[r2SCAN] Rh2Si(001) surface (space group Pnma): surface energy per unit area = 2.25 J m-2
[r2SCAN+rVV10] ThMo2Ge2C (space group P4/mbm), (112) surface: surface energy per unit area = 1.96 J m-2
[PBEsol] ScPdGa (space group Pnma), (201) surface: surface energy per unit area = 1.48 J m-2
[r2SCAN] La3Ni6Ga2(310) surface (space group Im-3m), spin polarization neglected: surface energy per unit area = 1.07 J m-2
[r2SCAN+U] Mg3MoO6(01-12) surface (space group R-3): surface energy per unit area = 1.10 J m-2
[r2SCAN] Zr6FeGa2(11-20) surface (space group P-62m): surface energy per unit area = 1.65 J m-2
[r2SCAN+rVV10] BaZn(CN2)2(010) surface (space group Pbca): surface energy per unit area = 0.65 J m-2
[r2SCAN] UCrC2(112) surface (space group Pnma): surface energy per unit area = 1.92 J m-2